| formula | theory | formation energy [eV/atom] |
|---|---|---|
| tetragonal thallium indium ditelluride | r2SCAN+rVV10 | -0.48 |